Simulation summary

| Crystal | Symmetry | Theory | Remark | Maximum zone-center phonon frequency (no LO-TO splitting) [cm⁻¹] |
|---|---|---|---|---|
| Ti-Cu compound Ti5Cu | Cmmm | HSE06 | without LO-TO splitting | 291 |
| RbBr2 (rubidium bromide) | I4/mmm | PBEsol | without LO-TO splitting | 227 |